DFT results

crystal, symmetry, method, heat of formation [eV per atom]
Ge2SSe, P21/m, rev-vdW-DF2, -0.32
Ga8Al2AsP3Sb6, P1, GGA-PBE, -0.24